fcc Ag(0 0 1), 6.1 Å thin film by PBE -> specific surface energy 0.84 J/m²; vs observed: Ag (Fm-3m): mean surface energy 1.1 J/m²
D019 SnTi₃(0001) (P6₃/mmc), 7.0 Å thin film by PBEsol -> specific surface energy 1.83 J/m²
fcc Au(0 0 1), 22.4 Å thin film by r2SCAN (remark: doubtful: it includes the strain energy of another functional's geometry) -> specific surface energy 0.98 J/m²; vs observed: Au (Fm-3m): mean surface energy 1.41 J/m² (near melting point)
In3Al2P4Sb (Cm), (010) surface, 8.2 Å film by PBE (remark: doubtful: it includes the strain energy of another functional's geometry) -> specific surface energy 0.55 J/m²
wurtzite GaAs (P63mc), (10-10) surface, 10.6 Å film by PBE -> specific surface energy 0.48 J/m²; vs observed: GaAs (F-43m): surface energy 0.76 J/m² ((110) face, fracture surface energy)
trigonal Al₂Cu(11-20) (P-3m1), 7.1 Å thin film by r2SCAN+rVV10 (remark: doubtful: it includes the strain energy of another functional's geometry) -> specific surface energy 1.38 J/m²
monoclinic Mo₂W₅(1 1 0) (C2/m), 4.3 Å thin film by MS2 (remark: doubtful: it includes the strain energy of another functional's geometry) -> specific surface energy 3.68 J/m²
CuSe (F-43m), (110) surface, 5.7 Å film by PBE+D3 (remark: doubtful: it includes the strain energy of another functional's geometry) -> specific surface energy 0.79 J/m²
PbSnSTe (R3m), (11-20) surface, 8.6 Å film by PET-OMat-S (machine-learned potential) -> specific surface energy 0.16 J/m²
orthorhombic ordered GaP₀.₈As₀.₂(1 0 0) (Imm2), 7.9 Å thin film by LDA (remark: doubtful: it includes the strain energy of another functional's geometry) -> specific surface energy 0.94 J/m²
orthorhombic GePtSiTi(1 0 0) (Pmn2₁), 5.4 Å thin film by PBEsol (remark: doubtful: it includes the strain energy of another functional's geometry) -> specific surface energy 1.74 J/m²
ZrGeSi (Fdd2), (010) surface, 9.1 Å film by PBE -> specific surface energy 1.55 J/m²
chalcopyrite AlCuS₂(1 1 0), 9.4 Å thin film by PET-MAD-S 1.6 (machine-learned potential) -> specific surface energy 0.60 J/m²
trigonal CGeSi₂(11-20) (P3m1), 3.4 Å thin film by PBEsol -> specific surface energy 0.50 J/m²
ScZrGa2Ge2 (Amm2), (010) surface, 9.7 Å film by LDA (remark: doubtful: it includes the strain energy of another functional's geometry) -> specific surface energy 1.54 J/m²
rhombohedral PbSeSnTe(11-20) (R3m), 4.4 Å thin film by PBEsol -> specific surface energy 0.26 J/m²
Li2MnCoAs2 (P-4m2), (001) surface, 18.7 Å film by r2SCAN (remark: doubtful: it includes the strain energy of another functional's geometry) -> specific surface energy 0.44 J/m²
rhombohedral LaNaO₂(11-20) (R-3m), 5.5 Å thin film by PBEsol -> specific surface energy 1.20 J/m²
α-GeTe(11-20), 10.4 Å thin film by PBE (remark: doubtful: it includes the strain energy of another functional's geometry) -> specific surface energy 0.28 J/m²
orthorhombic AlAs₃Ga₂(1 0 0) (Imm2), 10.1 Å thin film by PBE+D3(BJ) (remark: doubtful: it includes the strain energy of another functional's geometry) -> specific surface energy 0.90 J/m²
Li3Cl2I (I4/mmm), (110) surface, 8.2 Å film by r2SCAN -> specific surface energy 0.05 J/m²
NaI (Fm-3m), (110) surface, 11.3 Å film by PBEsol -> specific surface energy 0.23 J/m²
tetragonal Al₃Cu₂(1 0 1) (I4/mmm), 8.2 Å thin film by PBEsol -> specific surface energy 1.32 J/m²
SiC (P-6m2), (11-20) surface, 6.2 Å film by MEAM (force field) -> specific surface energy 3.32 J/m²; vs observed: SiC (phase not stated): mean surface energy 2.8 J/m² (ceramic)
zinc-blende AlAs(1 1 0) (F-43m), 12.2 Å thin film by PET-MAD-S 1.6 (machine-learned potential) -> specific surface energy 0.85 J/m²
trigonal O₇Tl₄V₂(10-10) (P-3m1), 5.3 Å thin film by PBE -> specific surface energy 0.18 J/m²
chalcopyrite MgN₂Si(1 1 0), 8.2 Å thin film by PBE -> specific surface energy 2.02 J/m²
monoclinic BiS₂(0 0 1) (C2/m), 4.4 Å thin film by SevenNet-0 (machine-learned potential) -> specific surface energy 0.06 J/m²
monoclinic Fe₃Ni₂(1 0 0) (C2/m), 11.3 Å thin film by EAM (force field) -> specific surface energy 1.94 J/m²
BaNiS2 (P4/nmm), (100) surface, 6.6 Å film by PET-OMAD-S (machine-learned potential) -> specific surface energy 0.72 J/m²
monoclinic O₃PbS(0 1 0) (P2₁/m), 8.0 Å thin film by PBEsol -> specific surface energy 0.43 J/m²
ZrV2CN2 (P3m1), (11-20) surface, 4.5 Å film by r2SCAN -> specific surface energy 2.51 J/m²